## a Si dangling bond (backed by three C) near the interface of SiO2 on 4H-SiC(11-20), 0.8 Å into the 4H-SiC from interface 2
HISS results
remark: one site in one model; the same calculation in HSE06 failed its lab check
position of the +1/0 charge transition level relative to the valence-band maximum of 4H-SiC: 1.98 eV
position of the 0/-1 charge transition level relative to the valence-band maximum of 4H-SiC: 3.43 eV